At the r2SCAN+U shifted to the HSE06 gap level, CoFe(PO4)2 (P21/m) shows a real part of the refractive index for E ∥ b at 589 nm of 1.88, a 589 nm refractive index along an indicatrix axis inclined at 29° to a of 1.96 and a n (λ = 589 nm, E at 30° to c) of 2.27.

At the r2SCAN level, NaN2HO6 (C2/c) shows a N quadrupolar coupling magnitude of 0.538 MHz, a frequency of the uppermost N NQR line of 0.410 MHz, a H-site V_zz of 0.24 ×10²¹ V/m², an asymmetry parameter of the electric field gradient at H of 0.63, a H quadrupolar coupling magnitude of 0.016 MHz and a frequency of the uppermost H NQR line of 0.015 MHz.

According to r2SCAN, Nb14WIn (P4/mmm) has a Re ε_r at 633 nm wavelength of -12 and an imaginary dielectric function ε_2(633 nm) of 24.

At the r2SCAN level, Pd4SnSi3 (Pm) shows a bare Drude plasma energy of 5.24 eV, a lowest principal unscreened plasma frequency of 4.63 eV, a position of the lowest plasmon resonance of 17.66 eV, a fraction of incident sunlight absorbed by an opaque specimen of 43 %, a daylight transmittance of a 10 nm film of 22 % and a width of the energy range where the principal components of Re ε differ in sign of 0.00 eV.

According to r2SCAN, MgTi4 (Immm) has a magnetic moment per atom of 0.00 μB/atom.

According to r2SCAN, CaNi2Ga2B (P4/mmm) has an average QTAIM atomic volume of Ca of 13.1 Å^3, an average QTAIM atomic volume of Ni of 13.2 Å^3, an average QTAIM atomic volume of Ga of 18.3 Å^3 and an average QTAIM atomic volume of B of 10.3 Å^3.

According to r2SCAN+rVV10, K3Tl3SnBr8 (R-3m) has an E_above_hull of 36 meV per atom, an E_coh of 2.99 eV atom⁻¹, a density of 4.39 g/cm³ and a formation energy per atom including spin-orbit coupling of -1.273 eV atom⁻¹.

At the r2SCAN level, Ca2MgRuO6 (P2_1/c) shows an average Bader charge of Ca of 1.61 e, an average Bader charge of Mg of 1.76 e, an average Bader charge of Ru of 2.25 e and an average Bader charge of O of -1.20 e.

According to r2SCAN, MgIn2GeO6 (R3) has an average Bader charge of Mg of 1.76 e, an average Bader charge of In of 1.96 e, an average Bader charge of Ge of 2.51 e and an average Bader charge of O of -1.37 e.

At the HSE06 level, Ba3Tm2ReO9 (P-3m1) (remark: 4f levels left out) shows a theoretical minimum vertical gap between the valence and conduction bands of 1.40 eV.

At the r2SCAN level, TiFe2Pt (P4/mmm) shows a slope of ln(magnetic moment) vs. ln(volume) of 1.02 and a bulk modulus (K) of 183 GPa.

According to r2SCAN, Sc2TiSnC (P4/mmm) has a bare Drude plasma energy of 2.71 eV, a lowest principal unscreened plasma frequency of 2.40 eV, a position of the lowest plasmon resonance of 7.95 eV, a fraction of incident sunlight absorbed by an opaque specimen of 55 %, a daylight transmittance of a 10 nm film of 26 % and a width of the energy range where the principal components of Re ε differ in sign of 0.00 eV.